Calculated properties

DFT (LDA) gives a neutral Te vacancy (next to 2 Bi and 1 Sb) in a sheet of BiSbTe3 (20-atom cell) (remark: doubtful) an electron affinity of 4.6 eV.

DFT (PBE) gives a neutral N monovacancy (V_N) (site 2 of 2) in orthorhombic GaAlN2 in Pmc21 (32-atom supercell) a mean outward shift of the defect site's first shell of neighbours of -0.056 Å and a largest shift of a host atom of 0.123 Å.

DFT (PBEsol) predicts that the (100) surface of BaAl2Te4 in I422 (16.9 Å film) has a mean distance to the nearest neighbour of 2.760 Å, a distance between the film's outermost nuclei of 15.67 Å and a shortest distance between two atoms of 2.622 Å.

optB88-vdW predicts that a 2D sheet of monoclinic Hf2Zr2Se5Te3 in Pm (1-layer slab) (remark: doubtful) has a work function of 5.1 eV.